First-principles data

1. ScBi2FeO6 [R3]: PET-OMat-S (machine-learned potential) (remark: not the ground state) bulk modulus 103 GPa
2. AgScTa2O7 (silver scandium tantalum oxide) [#123]: PBEsol electron effective mass 0.53 electron masses
3. ZnSiSe3 [#8], pressure: 1.5 GPa: HSE06@PBE (remark: doubtful: the step to a band edge, which was taken from another method's bands, may not hold here) computed smallest direct gap 1.177 eV
4. LuTaO4 [P-4m2]: PBEsol lattice constant a 3.528 Å, density 10.72 g/cm³, shortest distance from O to its first shell of neighbours 2.011 Å; vs expt.: LuTaO4 (phase not stated): density 9.75 g/cm³
5. TiNbN2 (titanium niobium nitride) [#25]: PBEsol formation energy -1.48 eV per atom
6. NaNb4O5F [#123], +1% (001) biaxial strain: WC density of states within about 0.4 eV of the Fermi level 0.244 states/eV per atom
7. MgZn2S3 (magnesium zinc sulfide) [#9], shear strain of +5.4% between the [001] and [010] directions: HSE06@PBE computed smallest direct gap 3.698 eV
8. B3 AlP, +2.4% (110) biaxial strain: GFN1-xTB (tight binding) (remark: without LO-TO splitting) highest zone-center phonon 358 cm⁻¹; vs expt.: unstrained AlP (zincblende, F-43m): zone-centre TO phonon 54.5 meV